* Sc2PtPd, (110) film, about 9 Å thick, with Ni for the outermost Pd: mBEEF average DOS within approximately ±0.2 eV of the Fermi level 0.557 states/eV per atom